Ag₂HgBr₂I₂ (space group C2, #5), Cu atom occupying an Ag lattice site (Cu_Ag) (site 1 of 2), 1 in 10
functional: HSE06
calculated maximum bandgap in the neighbourhood of the Fermi energy: 2.181 eV
calculated HOMO-LUMO gap: 2.181 eV

AgIF₆ (space group Fm3̄m, #225), Pt atom occupying an Ag lattice site (Pt_Ag), 1 in 4
functional: TM
remark: doubtful
calculated maximum bandgap in the neighbourhood of the Fermi energy: 1.424 eV

BaFeO₆I (space group P312, #149), neutral interstitial I (Iᵢ), 27-atom cell
functional: PBEsol
remark: not the ground state; doubtful
calculated maximum bandgap in the neighbourhood of the Fermi energy: 0.311 eV

MnBiSe2I (space group C2/m)
functional: HSE06
remark: not the ground state
calculated maximum bandgap in the neighbourhood of the Fermi energy: 1.841 eV
calculated HOMO-LUMO gap: 1.841 eV
highest spin magnetic moment among all atomic sites: 4.534 Bohr magnetons